Simulation summary

| Compound | Symmetry | Case | Method | Remark | Result |
|---|---|---|---|---|---|
| cubic FeSi (iron monosilicide) | Pm3̄m | Bi_Si, sublattice concentration 1/16 | AM05 | doubtful: it includes the strain energy of another functional's geometry | substitution energy 5.96 eV |
| trigonal CdZn₃S₂Te₂ | P3m1 | - | PET-MAD-S 1.6 (machine-learned potential) | - | elastic constant C44 20.73 GPa; Poisson's ratio (Hill average) 0.310; longitudinal speed of sound in a polycrystal 4.119 km/s; transverse speed of sound in a polycrystal 2.159 km/s; elastic Debye temperature 244.5 K |
| BeHgS2 | R3m | (11-20) surface, 3.7 Å film | DFT (PBEsol) | - | surface energy 0.18 J/m² |
| monoclinic RbTlIn₂ICl₃ | Pm | - | HSE06 hybrid DFT | - | bulk modulus 9 GPa |
| tetragonal InGa₂AlP₄ | I4̄ | neutral V_Al, 40-atom supercell, elemental reference states | HSE06 hybrid DFT | doubtful: it includes the strain energy of another functional's geometry | formation energy 5.66 eV |
| ScAl2GaO6 | R3 | - | DFT (PBEsol) | - | electron effective mass 0.44 electron masses |
| orthorhombic RuIn₂BiO₈ | Cmmm | neutral V_In, 24-atom supercell, elemental reference states | MACE-MPA-0 (machine-learned potential) | - | formation energy 6.41 eV |
| trigonal Co₂In₃ | P3̄m1 | neutral V_In (11-fold site), 30-site supercell | HSE06 hybrid DFT | - | density of states within about 0.4 eV of the Fermi level 0.270 states/eV per atom; spin polarisation near the Fermi level -27.81 %; largest spin moment on one atom 1.965 μB |
| CdHg3ZnTe5 | Cm | neutral Te vacancy (site 4 of 5), 30-atom cell, from the pure elements | DFT-LDA | doubtful: it includes the strain energy of another functional's geometry | formation energy 3.09 eV |
| NbW2Pt2Si6 | Cm | - | HSE06 hybrid DFT | - | density of states within about 0.4 eV of the Fermi level 0.330 states/eV per atom |
| tetragonal MnAgIn₂Te₄ | I4̄2m | Fe_Mn, sublattice concentration 1/4 | r2SCAN meta-GGA | - | density of states within about 0.4 eV of the Fermi level 0.315 states/eV per atom; spin polarisation near the Fermi level -42.37 %; net spin moment of the cell 16.26 μB; largest spin moment on one atom 4.421 μB |
| cubic Y₆In₂CO | Fm3̄m | - | HSE06 hybrid DFT | - | density of states within about 0.4 eV of the Fermi level 0.363 states/eV per atom |
| orthorhombic ScPtGe | Pnma | - | r2SCAN-L | - | density of states within about 0.4 eV of the Fermi level 0.404 states/eV per atom |
| tetragonal NbIr₂Rh | P4/mmm | - | HISS | - | bulk modulus 351 GPa |
| tetragonal AuCu₂AlS₄ | I4̄2m | - | r2SCAN+SOC | - | density of states within about 0.4 eV of the Fermi level 0.595 states/eV per atom |
| cubic SrLaCoH₆ | F4̄3m | neutral V_Co, 36-atom supercell, elemental reference states | DFT (PBEsol) | - | formation energy 1.33 eV |